Calculations on C$_{4}$MnNS$_{5}$ (No. 15) with rVV10 yield a hole eff. mass (directional harmonic avg.) of 2.565 m0.
With DFT (PBEsol), we obtain for Co2NiPd (P4/nmm) a volumetric mass density of 10.19 g cm⁻³, an average nearest-neighbor distance of 2.461 Å, a lattice parameter a of 2.560 Å, a c-axis length of 14.07 Å and a mean distance d$_{avg}$ of the 12 nearest atoms from the Ni site of 2.493 Å.
Calculations on platinum nickel sulfide (PtNi$_{3}$S$_{6}$) (No. 155) with DFT (PBEsol) yield a calculated band gap E$_{g}$ of 0.0 eV.
Calculations on Mg$_{4}$S$_{3}$Se$_{3}$Sn$_{2}$ (No. 8) with BLYP yield a hole eff. mass (directional harmonic avg.) of 0.593 m0.